Calculated properties

| Formula | Case | Theory | Remark | Result |
|---|---|---|---|---|
| bare a-HfO₂ | reaction [C6H6N]* + MoO2Cl2 → Cl* + [C6H6N]MoO2Cl at a full inhibitor layer of aniline (bound by aniline → C6H6N* + H*; 1.7 per nm²), surface cell area 1.19 nm² | optB88-vdW//r²SCAN+rVV10 | not checked against measurements; one patch of a glass that a learned potential made | ΔEr for forming the adsorbed products from the non-interacting reactants -1.04 eV; reaction energy between isolated reactants and isolated products -0.18 eV |
| bare (100) face of TiN | reaction CoCp2 → Co(C5H5)* + C5H5* (CoCp2 = bis(cyclopentadienyl)cobalt), surface cell area 1.16 nm² | r²SCAN+rVV10 | not checked against measurements; a structure isn't fully relaxed | E(adsorbed products) − E(separated reactants), with the surface annealed -2.70 eV |